{"formula": "amorphous In-Ga-Zn oxide (In:Ga:Zn = 2:1:3)", "case": "O atom (bonded to 1 Ga and 3 Zn at 1.81 to 2.13 Å), defect-free, quenched sample 5", "xc": "r²SCAN with semicore states", "remark": "such values missed their lab check; a learned potential made the glass", "C_Q(¹⁷O) [MHz]": 4.15}
{"formula": "amorphous gallium zinc oxide with an atomic Ga:Zn ratio of 1:1", "case": "O atom (bonded to 1 Ga and 3 Zn; 3.30 Å from the defect) at an O vacancy holding one H (charge -1; as H on metal; the missing O was bonded to 1 Ga and 2 Zn; nearest metals Zn at 1.5 Å, Zn at 2.1 Å, Ga at 2.7 Å, Ga at 2.9 Å and Ga at 3.4 Å)", "xc": "DFT-r2SCAN", "remark": "such values missed their lab check; a learned potential made the glass; metals trap two of the electrons", "C_Q(¹⁷O) [MHz]": -3.37, "quadrupolar asymmetry": 0.40}
{"formula": "amorphous indium zinc oxide with an atomic In:Zn ratio of 1:5", "case": "O atom (bonded to 1 In and 3 Zn; 3.10 Å from the defect) at interstitial H (charge +1; as a hydroxyl; nearest metals Zn at 2.4 Å, Zn at 2.4 Å, Zn at 2.5 Å, Zn at 2.8 Å and Zn at 2.8 Å)", "xc": "HSE06 on r²SCAN geometries", "remark": "such values missed their lab check; a learned potential made the glass", "C_Q(¹⁷O) [MHz]": 1.51}
{"formula": "amorphous indium gallium oxide with an atomic In:Ga ratio of 2:1", "case": "O atom (bonded to 2 In and 1 Ga at 1.81 to 2.20 Å), quenched structure 5, no defects", "xc": "r²SCAN with semicore states", "remark": "such values missed their lab check; a learned potential made the glass", "C_Q(¹⁷O) [MHz]": 5.48}
{"formula": "amorphous indium gallium oxide with an atomic In:Ga ratio of 3:1", "case": "O atom (bonded to 4 In; to 3 In without the defect; 3.70 Å from the defect) at interstitial H (charge -1; as H on metal; nearest metals In at 1.8 Å, In at 2.1 Å, In at 2.3 Å, In at 2.8 Å and In at 3.5 Å)", "xc": "HSE06 on r²SCAN geometries", "remark": "such values missed their lab check; a learned potential made the glass; usually not the lowest form at this charge", "C_Q(¹⁷O) [MHz]": -2.86}
{"formula": "a-In–Ga–Zn–O with cation ratio In:Ga:Zn = 10:1:1", "case": "O atom (bonded to 4 In; 3.38 Å from the defect) at interstitial H (charge +1; as a hydroxyl; nearest metals In at 2.4 Å, In at 2.6 Å, In at 2.7 Å, In at 2.8 Å and In at 3.1 Å)", "xc": "DFT-r2SCAN", "remark": "such values missed their lab check; a learned potential made the glass", "C_Q(¹⁷O) [MHz]": -1.74, "quadrupolar asymmetry": 0.52}
{"formula": "amorphous indium gallium oxide with an atomic In:Ga ratio of 1:1", "case": "O atom (bonded to 3 Ga at 1.90 to 1.98 Å), quenched structure 6, no defects", "xc": "r²SCAN with semicore states", "remark": "such values missed their lab check; a learned potential made the glass", "C_Q(¹⁷O) [MHz]": 3.83}
{"formula": "amorphous indium zinc oxide with an atomic In:Zn ratio of 1:3", "case": "O atom (bonded to 1 In and 3 Zn; 2.77 Å from the defect) at an O vacancy holding two H (charge +2; as one H on metal and a hydroxyl; the missing O was bonded to 4 Zn; nearest metals Zn at 1.9 Å, Zn at 1.9 Å, Zn at 2.1 Å, Zn at 3.2 Å and Zn at 3.4 Å)", "xc": "LAK on r²SCAN geometries", "remark": "such values missed their lab check; a learned potential made the glass", "C_Q(¹⁷O) [MHz]": -1.99}
{"formula": "amorphous Ga-Zn oxide (Ga:Zn = 1:5)", "case": "O atom (bonded to 1 Ga and 3 Zn; 3.69 Å from the defect) at interstitial H (charge -1; as a hydroxyl; nearest metals Ga at 2.2 Å, Ga at 2.5 Å, Zn at 2.6 Å, Zn at 2.6 Å and Zn at 2.9 Å)", "xc": "HSE06 on r²SCAN geometries", "remark": "such values missed their lab check; a learned potential made the glass; it may ionize in a larger cell; metals trap two of the electrons, and in HSE06 such forms are almost never as stable as charge +1", "C_Q(¹⁷O) [MHz]": 3.62}
{"formula": "amorphous In-Zn oxide (In:Zn = 2:1)", "case": "O atom (bonded to 2 In and 1 Zn; to 2 In and 2 Zn without the defect; 3.13 Å from the defect) at an O vacancy holding one H (charge +1; as H on metal; the missing O was bonded to 3 In; nearest metals In at 1.7 Å, In at 2.0 Å, In at 3.3 Å, Zn at 3.5 Å and In at 3.6 Å)", "xc": "HSE06 on r²SCAN geometries", "remark": "such values missed their lab check; a learned potential made the glass; includes a lasting rearrangement of the glass", "C_Q(¹⁷O) [MHz]": 4.05}
{"formula": "amorphous indium gallium oxide with an atomic In:Ga ratio of 1:5", "case": "O atom (bonded to 1 In and 2 Ga; 2.94 Å from the defect) at an O vacancy (charge 0; the missing O was bonded to 3 Ga; nearest metals Ga at 1.5 Å, Ga at 1.6 Å, Ga at 2.3 Å, In at 3.5 Å and Ga at 3.7 Å)", "xc": "HSE06 on r²SCAN geometries", "remark": "such values missed their lab check; a learned potential made the glass; the sign means little, as η is near 1", "C_Q(¹⁷O) [MHz]": 5.28}
{"formula": "amorphous In-Ga-Zn oxide (In:Ga:Zn = 5:1:3)", "case": "O atom (bonded to 2 In and 2 Zn; 3.58 Å from the defect) at an O vacancy holding two H (charge +2; as one H on metal and a hydroxyl; the missing O was bonded to 2 In and 2 Zn; nearest metals In at 1.9 Å, Zn at 2.1 Å, Zn at 2.2 Å, In at 2.6 Å and Zn at 3.7 Å)", "xc": "LAK on r²SCAN geometries", "remark": "such values missed their lab check; a learned potential made the glass", "C_Q(¹⁷O) [MHz]": 2.66}
{"formula": "amorphous In-Zn oxide (In:Zn = 1:2)", "case": "O atom (bonded to 1 In and 3 Zn; 2.58 Å from the defect) at an O vacancy (charge 0; the missing O was bonded to 4 Zn; nearest metals Zn at 1.4 Å, Zn at 1.6 Å, Zn at 1.7 Å, Zn at 2.3 Å and Zn at 3.1 Å)", "xc": "HSE06 on r²SCAN geometries", "remark": "such values missed their lab check; a learned potential made the glass", "C_Q(¹⁷O) [MHz]": -4.17}
{"formula": "a-In–Ga–Zn–O with cation ratio In:Ga:Zn = 3:2:1", "case": "O atom (neighbours Ga at 1.85 Å (which has 4 O), Ga at 2.00 Å (4 O), In at 2.21 Å (6 O), In at 2.32 Å (5 O); 3.21 Å from the defect) at interstitial H (charge -1; as H on metal; nearest metals In at 1.8 Å, In at 1.9 Å, Ga at 2.9 Å, Ga at 3.0 Å and Ga at 3.1 Å)", "xc": "HSE06 on r²SCAN geometries", "remark": "such values missed their lab check; a learned potential made the glass; usually not the lowest form at this charge; includes a lasting rearrangement of the glass", "C_Q(¹⁷O) [MHz]": -2.53, "quadrupolar asymmetry": 0.35}
{"formula": "a-In–Ga–Zn–O with cation ratio In:Ga:Zn = 1:2:1", "case": "O atom (bonded to 3 In and 1 Ga at 1.92 to 2.38 Å), quenched structure 8, no defects", "xc": "r²SCAN with semicore states", "remark": "such values missed their lab check; a learned potential made the glass", "C_Q(¹⁷O) [MHz]": 1.55}
{"formula": "amorphous indium gallium oxide with an atomic In:Ga ratio of 1:2", "case": "O atom (bonded to 2 In and 1 Ga at 1.82 to 2.21 Å), quenched structure 8, no defects", "xc": "r²SCAN with semicore states", "remark": "such values missed their lab check; a learned potential made the glass", "C_Q(¹⁷O) [MHz]": 5.29}